According to detailed balance with unit sticking on optB88-vdW//rev-vdW-DF2, TiCl3(ads) on Al3Ti(110) with Al termination (remark: the same calculation in rev-vdW-DF2 missed its lab check on binding energies) has a log10 of the desorption rate constant in s⁻¹ (200 °C) of -9.4, a log10 of the desorption rate constant in s⁻¹ (300 °C) of -4.7 and a log10 of the desorption rate constant in s⁻¹ (400 °C) of -1.5. At the detailed balance with unit sticking on RPBE//rev-vdW-DF2 level, the CH2CCCCH2 adsorbate on a Sc/Si-terminated ScSi(010) slab (bulk axes c < a < b) (remark: the same calculation in rev-vdW-DF2 missed its lab check on binding energies) shows a log10 of the desorption rate constant in s⁻¹ (200 °C) of -5.2, a log10 of the desorption rate constant in s⁻¹ (300 °C) of -1.2 and a log10 of the desorption rate constant in s⁻¹ (400 °C) of 1.6. At the detailed balance with unit sticking on rev-vdW-DF2 level, c-CH2CH2CH2CH2CH2/Rh(111) (remark: this method missed its lab check on binding energies) shows a log10 of the desorption rate constant in s⁻¹ (200 °C) of 9.3, a log10 of the desorption rate constant in s⁻¹ (300 °C) of 10.5 and a log10 of the desorption rate constant in s⁻¹ (400 °C) of 11.3. At the detailed balance with unit sticking on rev-vdW-DF2 level, Al(N(CH3)2)Cl2 adsorbed on Al-terminated θ-CuAl2(001) (remark: this method missed its lab check on binding energies) shows a log10 of the desorption rate constant in s⁻¹ (200 °C) of -5.3, a log10 of the desorption rate constant in s⁻¹ (300 °C) of -1.2 and a log10 of the desorption rate constant in s⁻¹ (400 °C) of 1.6. According to detailed balance with unit sticking on rev-vdW-DF2, CH2CHOH adsorbed on Mo(110) (remark: this method missed its lab check on binding energies) has a log10 of the desorption rate constant in s⁻¹ (200 °C) of -1.7, a log10 of the desorption rate constant in s⁻¹ (300 °C) of 1.7 and a log10 of the desorption rate constant in s⁻¹ (400 °C) of 4.1. At the detailed balance with unit sticking on optB88-vdW//rev-vdW-DF2 level, adsorbed HCl on the silicon-terminated (210) surface of TiSi (indexed with b < c < a) (remark: the same calculation in rev-vdW-DF2 missed its lab check on binding energies) shows a log10 of the desorption rate constant in s⁻¹ (200 °C) of 9.7, a log10 of the desorption rate constant in s⁻¹ (300 °C) of 10.5 and a log10 of the desorption rate constant in s⁻¹ (400 °C) of 11.0. According to detailed balance with unit sticking on optB88-vdW//rev-vdW-DF2, CH3C(CH2)CH3 on Al/Ni-terminated NiAl(110) (remark: the same calculation in rev-vdW-DF2 missed its lab check on binding energies) has a log10 of the desorption rate constant in s⁻¹ (200 °C) of 10.2, a log10 of the desorption rate constant in s⁻¹ (300 °C) of 11.1 and a log10 of the desorption rate constant in s⁻¹ (400 °C) of 11.7. At the detailed balance with unit sticking on rev-vdW-DF2 level, Co(iPr-dad)2 adsorbed on Si-terminated CoSi2(111) (iPr-dad: 1,4-diisopropyl-1,4-diazabutadiene) (remark: this method missed its lab check on binding energies) shows a log10 of the desorption rate constant in s⁻¹ (200 °C) of 5.4, a log10 of the desorption rate constant in s⁻¹ (300 °C) of 8.0 and a log10 of the desorption rate constant in s⁻¹ (400 °C) of 9.7. At the detailed balance with unit sticking on optB88-vdW//rev-vdW-DF2 level, TaCp(CO)4 adsorbed on Al-terminated Al3Ta(110) (remark: the same calculation in rev-vdW-DF2 missed its lab check on binding energies) shows a log10 of the desorption rate constant in s⁻¹ (200 °C) of 9.3, a log10 of the desorption rate constant in s⁻¹ (300 °C) of 10.9 and a log10 of the desorption rate constant in s⁻¹ (400 °C) of 12.0. According to detailed balance with unit sticking on optB88-vdW//rev-vdW-DF2, C2H6* on Si-terminated t-MoSi2(112) (remark: the same calculation in rev-vdW-DF2 missed its lab check on binding energies) has a log10 of the desorption rate constant in s⁻¹ (200 °C) of 11.2, a log10 of the desorption rate constant in s⁻¹ (300 °C) of 11.6 and a log10 of the desorption rate constant in s⁻¹ (400 °C) of 11.8. At the detailed balance with unit sticking on optB88-vdW//rev-vdW-DF2 level, atomic F adsorbed on Si-terminated C49-TiSi2(021) (axes a < c < b) (remark: the same calculation in rev-vdW-DF2 missed its lab check on binding energies) shows a log10 of the desorption rate constant in s⁻¹ (200 °C) of -40.1, a log10 of the desorption rate constant in s⁻¹ (300 °C) of -30.5 and a log10 of the desorption rate constant in s⁻¹ (400 °C) of -23.8. At the detailed balance with unit sticking on RPBE//rev-vdW-DF2 level, O2 on Al/Co-terminated CoAl(110) (remark: the same calculation in rev-vdW-DF2 missed its lab check on binding energies; some starts fell apart, so it may be short-lived) shows a log10 of the desorption rate constant in s⁻¹ (200 °C) of 1.9, a log10 of the desorption rate constant in s⁻¹ (300 °C) of 4.4 and a log10 of the desorption rate constant in s⁻¹ (400 °C) of 6.1. At the detailed balance with unit sticking on r2SCAN+rVV10//rev-vdW-DF2 level, CF3CHO/Ir(211) (remark: the same calculation in rev-vdW-DF2 missed its lab check on binding energies) shows a log10 of the desorption rate constant in s⁻¹ (200 °C) of -5.0, a log10 of the desorption rate constant in s⁻¹ (300 °C) of -1.0 and a log10 of the desorption rate constant in s⁻¹ (400 °C) of 1.8. According to detailed balance with unit sticking on rev-vdW-DF2, AlClI2 on Al/Sc-terminated Al3Sc(111) (remark: this method missed its lab check on binding energies) has a log10 of the desorption rate constant in s⁻¹ (200 °C) of -7.0, a log10 of the desorption rate constant in s⁻¹ (300 °C) of -2.8 and a log10 of the desorption rate constant in s⁻¹ (400 °C) of 0.0. According to detailed balance with unit sticking on optB88-vdW//rev-vdW-DF2, Ru(cymene)(chd) adsorbed on Ru(10-11) (chd: 1,3-cyclohexadiene, cymene: p-cymene) (remark: the same calculation in rev-vdW-DF2 missed its lab check on binding energies) has a log10 of the desorption rate constant in s⁻¹ (200 °C) of -2.4, a log10 of the desorption rate constant in s⁻¹ (300 °C) of 1.3 and a log10 of the desorption rate constant in s⁻¹ (400 °C) of 3.8. According to detailed balance with unit sticking on RPBE//rev-vdW-DF2, Al(C2H5)Cl2 on Al-terminated gamma-TiAl(110) (remark: the same calculation in rev-vdW-DF2 missed its lab check on binding energies) has a log10 of the desorption rate constant in s⁻¹ (200 °C) of 7.9, a log10 of the desorption rate constant in s⁻¹ (300 °C) of 9.5 and a log10 of the desorption rate constant in s⁻¹ (400 °C) of 10.6. At the detailed balance with unit sticking on rev-vdW-DF2 level, Zn(C2H5)(dmap) adsorbed on Cu(111) (dmap: 1-dimethylamino-2-propoxide) (remark: this method missed its lab check on binding energies) shows a log10 of the desorption rate constant in s⁻¹ (200 °C) of 2.4, a log10 of the desorption rate constant in s⁻¹ (300 °C) of 5.1 and a log10 of the desorption rate constant in s⁻¹ (400 °C) of 6.9. According to detailed balance with unit sticking on optB88-vdW//rev-vdW-DF2, HMe-amd adsorbed on Ni/Si-terminated NiSi(111) (HMe-amd: N,N'-dimethylacetamidine) (remark: the same calculation in rev-vdW-DF2 missed its lab check on binding energies) has a log10 of the desorption rate constant in s⁻¹ (200 °C) of -5.7, a log10 of the desorption rate constant in s⁻¹ (300 °C) of -1.2 and a log10 of the desorption rate constant in s⁻¹ (400 °C) of 1.8. At the detailed balance with unit sticking on optB88-vdW//rev-vdW-DF2 level, CH3CH2I/Co(0001) (remark: the same calculation in rev-vdW-DF2 missed its lab check on binding energies) shows a log10 of the desorption rate constant in s⁻¹ (200 °C) of 5.3, a log10 of the desorption rate constant in s⁻¹ (300 °C) of 7.1 and a log10 of the desorption rate constant in s⁻¹ (400 °C) of 8.4. According to detailed balance with unit sticking on RPBE//rev-vdW-DF2, SiCl2I2* on Si-terminated t-WSi2(112) (remark: the same calculation in rev-vdW-DF2 missed its lab check on binding energies; an adsorbate has partly split) has a log10 of the desorption rate constant in s⁻¹ (200 °C) of 11.9, a log10 of the desorption rate constant in s⁻¹ (300 °C) of 12.6 and a log10 of the desorption rate constant in s⁻¹ (400 °C) of 13.0. At the detailed balance with unit sticking on rev-vdW-DF2 level, Pt(CH2CHCH2)2 adsorbed on Si-terminated PtSi(011) (axes b < a < c) (remark: this method missed its lab check on binding energies) shows a log10 of the desorption rate constant in s⁻¹ (200 °C) of -22.7, a log10 of the desorption rate constant in s⁻¹ (300 °C) of -15.7 and a log10 of the desorption rate constant in s⁻¹ (400 °C) of -10.8. According to detailed balance with unit sticking on optB88-vdW//rev-vdW-DF2, SiI3OC(CH3)(CHC(CH3)(O)) adsorbate on the Si-terminated (111) surface of NiSi2 (remark: the same calculation in rev-vdW-DF2 missed its lab check on binding energies; a lower, chelated state may have been missed) has a log10 of the desorption rate constant in s⁻¹ (200 °C) of -2.8, a log10 of the desorption rate constant in s⁻¹ (300 °C) of 1.2 and a log10 of the desorption rate constant in s⁻¹ (400 °C) of 3.9. According to detailed balance with unit sticking on optB88-vdW//rev-vdW-DF2, SiH3CH3(ads) on NbSi2(10-12) with Si termination (remark: the same calculation in rev-vdW-DF2 missed its lab check on binding energies) has a log10 of the desorption rate constant in s⁻¹ (200 °C) of 9.4, a log10 of the desorption rate constant in s⁻¹ (300 °C) of 10.7 and a log10 of the desorption rate constant in s⁻¹ (400 °C) of 11.5. According to detailed balance with unit sticking on r2SCAN+rVV10//rev-vdW-DF2, BH2Cl/W(110) (remark: the same calculation in rev-vdW-DF2 missed its lab check on binding energies) has a log10 of the desorption rate constant in s⁻¹ (200 °C) of -16.3, a log10 of the desorption rate constant in s⁻¹ (300 °C) of -10.5 and a log10 of the desorption rate constant in s⁻¹ (400 °C) of -6.4.